YLiOS (space group P3m1) was studied in r2SCAN meta-GGA, where its effective mass of electrons equals 0.81 m_0.
Within r2SCAN meta-GGA, Pb₂ZrTiO₆ (space group Pmm2) ((001)-plane biaxial strain: -1%) (remark: doubtful) is found to have an effective mass of electrons of 1.17 m_0.
Within DFT (PBE), half-Heusler ScNiSb (remark: doubtful: the gap is so narrow that the bands may be inverted) is found to have an effective mass of electrons of 0.82 m_0.
Within DFT (PBEsol), GeSn2N4 (space group P21/m) is found to have an effective mass of electrons of 0.13 m_0.